Computed values

* trigonal HfSTe (P3m1, no. 156), 2D form, 3 ML: PBE+D3(BJ) average nearest-neighbour interatomic distance 2.652 angstrom, thickness between the outermost atoms 15.75 angstrom, average interlayer distance d 6.255 angstrom
* (001)-oriented tetragonal Zr3CN2 surface (I4/mmm, no. 139), 20.9 Å slab: DFT-PBE average nearest-neighbour interatomic distance 2.282 angstrom, slab thickness d between the centres of the outermost atoms 18.64 angstrom, closest atom–atom distance 2.179 angstrom
* Nb3Co8 (C2/m), (100) surface, 4.0 Å film: DFT-PBE average nearest-neighbour interatomic distance 2.407 angstrom, slab thickness d between the centres of the outermost atoms 3.155 angstrom, closest atom–atom distance 2.364 angstrom
* VPtNi (Pmmm), (110) surface, 8.5 Å film: DFT-PBEsol average nearest-neighbour interatomic distance 2.482 angstrom, slab thickness d between the centres of the outermost atoms 6.424 angstrom, closest atom–atom distance 2.405 angstrom